Calculated properties

According to GGA-PBEsol, the (100) surface plane of tetragonal Nb4CrN5 (space group #87) (10.3 Å film) has a spin polarisation near the Fermi level of 13.61 % and a largest spin moment on one atom of 2.364 μB.
According to r2SCAN+rVV10, MnPd12Au3 (space group P4/mmm) (remark: doubtful) has a spin polarisation near the Fermi level of -12.32 %.
At the r²SCAN level, substitutional Co on the Cu site (Co_Cu) (site 1 of 2) in tetragonal PtNiCu2 (space group #119) (10% Co) shows a spin polarisation near the Fermi level of -52.35 %, a net spin moment of the cell of 6.016 μB and a largest spin moment on one atom of 2.090 μB.
According to HSE06, the (110) surface plane of cubic HfIrCoIn (space group #216) (4.5 Å film) has a spin polarisation near the Fermi level of -3.67 % and a largest spin moment on one atom of 1.667 μB.
According to r2SCAN+rVV10, the (010) surface plane of orthorhombic Sc6IrCo5 (space group #65) (13.1 Å film) (remark: doubtful) has a spin polarisation near the Fermi level of -15.59 %.
According to r²SCAN, substitutional Co on the Ni site (Co_Ni) in nickel aluminate spinel (12.5% Co) has a spin polarisation near the Fermi level of -100 %, a net spin moment of the cell of 17 μB and a largest spin moment on one atom of 2.543 μB.
According to GGA-PBEsol, substitutional Pd on the Cu site (Pd_Cu) (site 2 of 5) in trigonal Co3Ni2Cu5 (space group #156) (5% Pd) (remark: doubtful: differences from other cells or methods may come from unequal k-meshes, smearings or other settings) has a spin polarisation near the Fermi level of -50.32 % and a net spin moment of the cell of 23.93 μB.
At the HSE06 level, cubic UNi4In (space group #216) (remark: doubtful) shows a spin polarisation near the Fermi level of 13.71 % and a largest spin moment on one atom of 1.873 μB.
At the r²SCAN level, substitutional Na on the Si site (Na_Si) in β1-trinickel silicide (1 in 8) shows a spin polarisation near the Fermi level of -30.49 % and a largest spin moment on one atom of 0.184 μB.
At the HISS level, the (11-20) surface plane of trigonal CoAl5 (space group #164) (8.4 Å film) shows a spin polarisation near the Fermi level of 6.28 % and a largest spin moment on one atom of 1.802 μB.
According to BEEF-vdW, substitutional Fe on the Pd site (Fe_Pd) in trigonal Pd2In3 (space group #164) (1 in 12) has a spin polarisation near the Fermi level of -11.94 %, a net spin moment of the cell of 2.009 μB and a largest spin moment on one atom of 2.116 μB.
At the GGA-PBEsol level, tetragonal UFe2P2 (space group #129) shows a spin polarisation near the Fermi level of 19.09 % and a largest spin moment on one atom of 0.328 μB.
At the r²SCAN level, a (101) film of CoIn2 (about 8 Å thick, with Fe for the outermost Co) shows a spin polarisation near the Fermi level of -37.78 % and a largest spin moment on one atom of 2.603 μB.
According to OFR2, a neutral vanadium self-interstitial in monoclinic Mo3VS6Se2 (space group #8) (24-atom cell) has a spin polarisation near the Fermi level of 11.05 %, a net spin moment of the cell of 2.695 μB and a largest spin moment on one atom of 2.105 μB.
According to r²SCAN, the (110) surface plane of cubic MnNiSn (space group #216) (4.1 Å film) (remark: doubtful) has a spin polarisation near the Fermi level of -30.14 %.
According to r2SCAN+rVV10, substitutional Mn on the Ir site (Mn_Ir) in hexagonal Ca5Ir3O12 (space group #189) (1 in 6) has a spin polarisation near the Fermi level of 16.65 %, a net spin moment of the cell of 0.833 μB and a largest spin moment on one atom of 2.711 μB.
At the GGA-PBEsol level, Mg2Y4MnCrB2 (space group I4/mmm) shows a spin polarisation near the Fermi level of -26.18 %, a shear modulus (Hill average) of 45.34 GPa, a Young's modulus (Hill average) of 111.3 GPa, a highest zone-centre vibration of the computed cell of 562.1 cm⁻¹, a largest spin moment on one atom of 2.401 μB and a Poisson's ratio (Hill average) of 0.228.
At the GGA-PBEsol level, substitutional Au on the Pt site (Au_Pt) in hexagonal Pt2Ni3Cu5 (space group #187) (25% Au) (remark: doubtful) shows a spin polarisation near the Fermi level of -15.94 % and a net spin moment of the cell of 1.074 μB.
According to HSE06, substitutional Rh on the Ir site (Rh_Ir) in monoclinic LaIrO4 (space group #14) (1 in 4) has a spin polarisation near the Fermi level of -85.28 %, a net spin moment of the cell of 4 μB and a largest spin moment on one atom of 1.209 μB.
According to HSE06, Heusler TiCo2Al (remark: doubtful: the average over energy may be far from the value at the Fermi level itself, and can even change the other way) has a spin polarisation near the Fermi level of 51.68 %.
At the r²SCAN level, substitutional Si on the Sb site (Si_Sb) (5-fold site) in tetragonal USb2 (uranium diantimonide) (space group #129) (1 in 16) shows a spin polarisation near the Fermi level of 0.14 %, a net spin moment of the cell of 0.651 μB and a largest spin moment on one atom of 2.091 μB.
At the r²SCAN level, the (001) surface plane of cubic NaReF6 (space group #225) (8.4 Å film) shows a spin polarisation near the Fermi level of 100 % and a largest spin moment on one atom of 1.093 μB.
According to GGA-PBEsol, Se substituting for P (site 1 of 4) in CrSi4P4 (space group P1) (1 in 16) (remark: doubtful: the average over energy may be far from the value at the Fermi level itself, and can even change the other way) has a spin polarisation near the Fermi level of -78.77 %.
According to HISS, the (10-10) surface plane of hexagonal GdPt2In (space group #194) (3.9 Å film) (remark: doubtful) has a spin polarisation near the Fermi level of 7.38 %.
According to r²SCAN, the (100) surface plane of orthorhombic CrRu3 (space group #44) (6.7 Å film) (remark: doubtful) has a spin polarisation near the Fermi level of 31.18 % and a largest spin moment on one atom of 3.544 μB.
According to GGA-PBEsol, the (110) surface of MnRu2Sn (space group Fm-3m) (6.5 Å film) (remark: not the ground state; doubtful) has a spin polarisation near the Fermi level of 18.94 %.
According to r²SCAN, substitutional Fe on the Ca site (Fe_Ca) in orthorhombic CaTi2O4 (space group #63) (1 in 6) has a spin polarisation near the Fermi level of -10.55 %, a net spin moment of the cell of 3.931 μB and a largest spin moment on one atom of 3.265 μB.
At the r²SCAN level, Ti substituting for V in V2Fe3Si (space group P63/mmc) (1 in 12) (remark: doubtful: the cells may be in different spin or electronic states, so their differences needn't come from the stated change) shows a spin polarisation near the Fermi level of 28.76 %, a net spin moment of the cell of 33.97 μB and a largest spin moment on one atom of 2.079 μB.
According to GGA-PBEsol, the (100) surface plane of tetragonal La2Cr2CSi2 (space group #139) (6.0 Å film) has a spin polarisation near the Fermi level of 4.91 % and a largest spin moment on one atom of 1.465 μB.
According to AM05, the (110) surface plane of L21 MnPd2In (4.5 Å film) has a spin polarisation near the Fermi level of 1.97 % and a largest spin moment on one atom of 4.207 μB.
According to HSE12s, the (110) surface plane of tetragonal CrZn4 (space group #87) (8.4 Å film) (remark: doubtful) has a spin polarisation near the Fermi level of -24.54 %.
At the MS0 level, cubic MnZnFe4O8 (space group #216) shows a spin polarisation near the Fermi level of 36.56 % and a largest spin moment on one atom of 4.508 μB.